r2SCAN and r2SCAN+rVV10 run on PbO [#62] finished: highest infrared-active longitudinal optical mode frequency = 534 cm-1
r2SCAN meta-GGA run on Tb3Cu3Sb4 [#220] finished: highest infrared-active longitudinal optical mode frequency = 201 cm-1
PBEsol+U run on Sr3ZnIrO6 [#15] finished: highest infrared-active longitudinal optical mode frequency = 634 cm-1
r2SCAN and r2SCAN+rVV10 run on double perovskite Cs2NaYCl6 finished: highest infrared-active longitudinal optical mode frequency = 314 cm-1
r2SCAN+U and HSE06 run on Fe2B2O5 [P-1] finished: highest infrared-active longitudinal optical mode frequency = 1547 cm-1
r2SCAN meta-GGA run on Zn(HSO4)2 [#14] finished: highest infrared-active longitudinal optical mode frequency = 3272 cm-1
r2SCAN meta-GGA run on defect chalcopyrite ZnGa2S4 finished: highest infrared-active longitudinal optical mode frequency = 396 cm-1
r2SCAN meta-GGA run on monoclinic AlNbO4 [#12] finished: highest infrared-active longitudinal optical mode frequency = 1041 cm-1